First-principles data

Calculations on orthorhombic CoMgO$_2$ (space group No. 31) with AM05 yield a largest single-site spin moment (m$_{max}$) of 2.492 μB.
With GGA-PBE, we obtain for orthorhombic Ni$_3$Si$_6$Ta$_2$Zr (space group No. 71) a largest single-site spin moment (m$_{max}$) of 0.000 μB.
Calculations on orthorhombic Cd$_2$MnO$_4$ (space group No. 69) with r²SCAN yield a largest single-site spin moment (m$_{max}$) of 2.701 μB.
Calculations on monoclinic FeNiO$_2$ (space group No. 12) (-1.5% [010] uniaxial strain) with GGA-PBEsol yield a largest single-site spin moment (m$_{max}$) of 3.293 μB, a ΔE vs. the undeformed cell of 0.706 meV per atom and a stress along the uniaxial loading direction (positive for tension) of -1.980 GPa.
With GGA-PBEsol, we obtain for monoclinic FeO$_6$RuSb$_2$ (space group No. 12) (external pressure of 10 GPa) (remark: doubtful) a largest single-site spin moment (m$_{max}$) of 1.978 μB.
Calculations on Hf2ZrVS8 (space group P-3m1) with HSE06 yield a largest single-site spin moment (m$_{max}$) of 1.088 μB.
With PBE+U, we obtain for 1T-Li$_2$MnO$_2$ a largest single-site spin moment (m$_{max}$) of 4.538 μB.
Calculations on α-bismuth iron oxide with GGA-PBE yield a largest single-site spin moment (m$_{max}$) of 3.703 μB. In the lab, BiFeO3 (R3c) shows an ordered moment of 3.8 μB (for Fe, approximate).